DFT results

Calculations on CsCdAuTe2 (Cmme) with r2SCAN+rVV10 yield a magnetic moment of 0.00 μB/atom.
Calculations on MoN (P6_3/mmc, #194) with r2SCAN meta-GGA yield a magnetic moment of 0.00 μB/atom.
Calculations on Ba2PbS5Sn2 (P-1, #2) with r2SCAN+rVV10 yield a magnetic moment of 0.00 μB/atom.
Calculations on Fe2Mn3Se6 (Pmm2, #25) with r2SCAN meta-GGA yield a magnetic moment of 0.00 μB/atom.